Simulation summary

- CaPb(OH)4 in P2/m, (011) surface: r²SCAN+rVV10 E_surf 0.24 J m⁻²
- lead magnesium iodide PbMg2I6 in P-31m, No. 162: r²SCAN+rVV10 volume 37.5 A^3/atom
- calcium rhodium boride CaRh2B2 in Fddd, No. 70, (101) face: DFT-r2SCAN vacuum work function 4.13 eV
- BaLa2Cu6 intermetallic in P6/mmm, No. 191, (0001) face: DFT-r2SCAN E_surf 0.84 J m⁻²
- Si: the Si(001) surface with 1 B, 2 Cl and 2 H added, structure e687b9: our DFT code (PBEsol) energy relative to the initial configuration 1.23 eV
- carbon in Al5Ga31N36: HSE06 with charge correction, and PBE+U band edges corrected to HSE06 level position in the gap, Et − E_VBM 1.036 eV, photoluminescence (PL) transition energy 2.10 eV
- scandium aluminum oxide ScAl3O6 in R-3, No. 148: DFT-r2SCAN ΔHf -3.39 eV atom⁻¹
- HfN metal gate on 1.8 nm of HfO2 over 0.7 nm of SiO2 with 1 zirconium atom(s) in the capping plane and with 3 oxygen-plane and 4 contact-plane sites vacant: VASP (PBE) threshold voltage (Vt) -0.147 V, log10(JG) -2.00 A/cm², channel charge Qch/q 13.6 10¹²/cm², effective work function 4.06 eV